First-principles data

Q: What does LAK give for C$_{N}$ (site 2 of 4) in Ge$_{3}$Si$_{3}$N$_{8}$ (No. 5) (sublattice concentration 1/16) (remark: doubtful: it includes the strain energy of another functional's geometry)?
A: The substitution energy is 2.72 eV.

Q: What does PET-OMat-S (machine-learned potential) give for the (11-20) surface of Hg5S3Se2 (R3m) (4.2 Å film)?
A: The surface energy is 0.08 J/m2.

Task: estimate the r2SCAN result for SrAg$_{2}$As$_{2}$ (No. 139).
Answer: density of states within about 0.4 eV of the Fermi level 0.322 states/eV per atom

Q: What does PBEsol+D3(BJ) give for RbNaH$_{2}$ (No. 123)?
A: The calculated band gap is 1.78 eV.

Task: estimate the LDA result for a nanosheet of Bi$_{4}$Sb$_{2}$Te$_{9}$.
Answer: ionization potential 5.35 eV

Q: What does PBE give for the (111) surface of Ag (Fm-3m) (12.0 Å film)?
A: The surface energy is 0.76 J/m2.
When Ag (Fm-3m) is measured, the mean surface energy is 1.1 J/m².

Q: What does HSE06@PBE give for beta-anhydrous magnesium chloride?
A: The calculated band gap is 6.92 eV.
In the lab, MgCl2 (R-3m) shows a band gap of 9.2 eV.

Task: estimate the PBE result for S substituting for N in In3NPAs (P3m1) (1 in 4).
Answer: lattice constant a 4.144 Å, lattice constant c 10.04 Å, mean distance from the doped site to its 4 nearest neighbours 2.738 Å and change in volume per atom 4.722 %

Task: estimate the r2SCAN result for Al$_{Si}$ (site 4 of 4) in ZrTiSi$_{4}$ (No. 38) (sublattice concentration 1/20).
Answer: density of states within about 0.4 eV of the Fermi level 0.244 states/eV per atom

Task: estimate the PBEsol result for a (11$\bar{2}$0)-oriented L11 NiCu surface (slab thickness = 4.9 Å).
Answer: mean distance to the nearest neighbour 2.394 Å, distance between the film's outermost nuclei 3.643 Å and shortest distance between two atoms 2.372 Å

Task: estimate the PBEsol result for B3 silver monobromide.
Answer: lattice constant a 6.138 Å, density 5.394 g/cm³, mean distance to the nearest neighbour 2.658 Å and mean distance from Ag to its 4 nearest neighbours 2.658 Å
Experimentally, AgBr (face centered cubic, Fm-3m) has a density of 6.47 g/cm³.

Q: What does HSE06@PBE give for the (100) face of argutite (germanium(IV) oxide) (slab thickness = 11.1 Å)?
A: The calculated band gap is 3.84 eV.
In the lab, bulk GeO2 (rutile, P42/mnm) shows a band gap of 4.68 eV.